DFT results

Calculations on WMoO6 (space group P21/m) with PBE0@PBE yield a calculated direct band gap of 4.164 eV. Calculations on In3Ga2P5 (space group R3m, no. 160) (under biaxial strain of -1.5% in the (0001) plane) with DFT (PBEsol) yield a CBM effective mass of 0.08 m_e.